At the DFT-r2SCAN level, Nb3Au2 (space group I4/mmm) shows a net magnetic moment μ of 0.0 μB per atom.

According to optB86b-vdW, 1T-tantalum diselenide has a net magnetic moment μ of 0.0 μB per atom.

According to DFT-r2SCAN, antiperovskite Sc3AlC (space group Pm-3m) has a net magnetic moment μ of 0.0 μB per atom.

At the DFT-r2SCAN level, Tl4BS3I (space group Cc) shows a net magnetic moment μ of 0.0 μB per atom.

At the DFT-HSE06 level, LiAu3O2 (space group Ibam) shows a net magnetic moment μ of 0.0 μB per atom.

According to DFT-r2SCAN, AgHg3 (space group Pm-3m) has a net magnetic moment μ of 0.0 μB per atom.

At the DFT-r2SCAN level, Li4BaSn4Te7 (space group P-3m1) shows a net magnetic moment μ of 0.0 μB per atom.

According to r2SCAN+rVV10, Ca6PN3 (space group R3) has a net magnetic moment μ of 0.0 μB per atom.